Computed values

Task: estimate the DFT-LDA result for HfSiC₂ [Cm].
Answer: mean first-shell distance at the Hf site 2.215 Å

Q: What does GGA-PBE give for CdHfO3 [Cm] (remark: doubtful: the result may have an error that comes from the set-up or the analysis)?
A: The mean first-shell distance at the Hf site is 2.117 Å.

Task: estimate the r²SCAN result for HfGeSi [P2] (at 8 GPa) (remark: doubtful: the result may have an error that comes from the set-up or the analysis).
Answer: mean first-shell distance at the Hf site 2.840 Å

Task: estimate the GGA-PBEsol result for Hf₃Si₅C₄Ge₄ [Pm].
Answer: mean first-shell distance at the Hf site 2.239 Å